First-principles data

## the transition state for diffusion of O into the Co/Si-terminated CoSi2(110) surface, 1.2 O atoms/nm², between its most stable site on the surface and that up to 2.15 Å deep
rev-vdW-DF2 results
height of O above the clean surface's top atoms: -1.24 Å
distance from O to the nearest Si: 1.71 Å
distance from O to the nearest Co: 1.86 Å
Bader charge of O: -1.57 e

## transition state of oxygen in-diffusion at the silicon-terminated IrSi(011) surface, axes b < a < c, the most weakly bound atom of an adsorbed layer of 5.1 O atoms/nm² (4 per cell), with the others left on the surface, between its most stable site up to 2.15 Å deep and that 2.15 to 4.3 Å deep
rev-vdW-DF2 results
remark: the layer reconstructs the surface, and other reconstructions may be lower; a whole plane shifted sideways, so it may depend on the slab's size; the saddle leads to a state with a displaced host atom; the saddle leads to a state with another adatom moved
height of O above the clean surface's top atoms: -4.65 Å
distance from O to the nearest Si: 1.76 Å
distance from O to the nearest other O of the layer: 6.22 Å
Bader charge of O: -1.31 e